Simulation summary

[HSE12] germanium ditelluride(110) [I-42d], 12.4 Å film: electron affinity χ = 4.7 eV
[HLE16] Ba2SiO4 [P21/m], (010) surface, 8.5 Å film: electron affinity χ = 2.0 eV
[r2SCAN meta-GGA] ScNbCo2Sb2(010) [Pmn2_1], 8.4 Å film: electron affinity χ = 4.2 eV
[HSE06 hybrid DFT] PbO [P212121], (100) surface, 7.9 Å film: electron affinity χ = 2.5 eV
[MVS] Pb3Sn2Se5(11-20) [R-3m], 8.5 Å film: electron affinity χ = 3.5 eV
[r2SCAN meta-GGA] WMo2Se3Te3, neutral Se-on-Te antisite (next to 2 Mo and 1 W) in a sheet, 27-atom cell (remark: doubtful): electron affinity χ = 3.8 eV
[DFT (PBEsol)] In2AsBi(110) [I-42d], 6.9 Å film: electron affinity χ = 4.4 eV
[vdW-DF-C09] Cu2HfSe3 [P21/m], sheet, 2 layers: electron affinity χ = 4.5 eV
[HSE06 hybrid DFT] Pb2CdSeTe2(100) [Imm2], 8.7 Å film: electron affinity χ = 4.0 eV
[DFT-LDA] CaBiO2I(100) [I4mm], 6.0 Å film: electron affinity χ = 4.1 eV
[DFT (PBEsol)] hafnium(IV) silicate(110) [I4_1/amd], 7.0 Å film: electron affinity χ = 3.6 eV
[HSE06 hybrid DFT] TaMoReS6, neutral Vac_S center (next to 1 Re and 2 Ta) in a sheet, 27-atom cell: electron affinity χ = 4.5 eV
[HSE06+D3(BJ)] ordered Hf0.4Zr0.2Ti0.4S2 [C2/m], atomically thin sheet, 2 layers: electron affinity χ = 5.4 eV
[r2SCAN meta-GGA] NaLi2AgI4(100) [I-42m], 6.6 Å film: electron affinity χ = 2.9 eV
[DFT (PBEsol)] lithium aluminium oxide(110) [I4_1/amd], 6.9 Å film: electron affinity χ = 2.2 eV
[DFT (PBEsol)] RbMgSbBr6(11-20) [P312], 7.1 Å film: electron affinity χ = 3.8 eV
[N12] Rb2HgGeSe4, (001) slab, about 14 Å thick (on the ordered crystal's own axes), with Te for the outermost Se (remark: doubtful: the cells may differ in a second way, such as a distortion that only some of them made, so their differences needn't come from the stated change): electron affinity χ = 3.4 eV
[HISS+SOC] K3BiO4(010) [P-1], 12.3 Å film: electron affinity χ = 3.0 eV
[HISS+SOC] Ba2SeTe [P4/mmm], (110) surface, 13.5 Å film: electron affinity χ = 2.3 eV
[r2SCAN meta-GGA] Sr2TiO3F2(100) [P4/nmm], 7.5 Å film: electron affinity χ = 2.2 eV
[HSE06+D3] PbZnTe2 [R3m], atomically thin sheet, 2 layers (remark: doubtful): electron affinity χ = 4.1 eV
[HSE06 hybrid DFT] NaRhS2(11-20) [P-3m1], 9.0 Å film: electron affinity χ = 4.1 eV
[r2SCAN meta-GGA] Cs3K2AuAs2(11-20) [R-3m], 14.9 Å film: electron affinity χ = 1.6 eV
[r2SCAN meta-GGA] NaH2I [P21/m], sheet, 3 layers: electron affinity χ = 1.0 eV
[r2SCAN meta-GGA] SrZnOTe(100) [Cmc2_1], 4.2 Å film: electron affinity χ = 2.5 eV
[DFT (PBEsol)] perovskite manganese metatitanate(100), 10.6 Å film (remark: not the ground state): electron affinity χ = 3.6 eV
[HSE06 hybrid DFT] ordered Mg0.5Cd0.25Hg0.25Se(11-20) [P3m1], 10.7 Å film: electron affinity χ = 4.0 eV
[r2SCAN meta-GGA] La3NPBi [P21/m], (010) surface, 4.3 Å film: electron affinity χ = 2.5 eV
[DFT (PBEsol)] Ga3BNAs3(010) [Cm], 3.7 Å film: electron affinity χ = 3.6 eV
[vdW-DF3-opt1] cesium dibromoiodate(I) [R-3m], (11-20) face, 6.4 Å film: electron affinity χ = 4.4 eV
[DFT-LDA] B5N4P [I-4], (100) surface, 6.0 Å film: electron affinity χ = 4.4 eV
[DFT (PBEsol)] Sr2Sc2O5(010) [C2/m], 4.1 Å film: electron affinity χ = 1.5 eV